Calculated properties

According to DFT (PBEsol), a (0001)-oriented surface of Bi8AuNi3 (No. 148) (7.5 Å thick) (remark: doubtful: the cells may differ in a second way, such as a distortion that only some of them made, so their differences needn't come from the stated change) has a DOS near EF (about ±0.2 eV) of 0.571 states/eV per atom.
According to DFT (PBEsol), the (101) surface of CaY2Au3 (P4/mmm) (10.1 Å film) has a DOS near EF (about ±0.2 eV) of 0.759 states/eV per atom.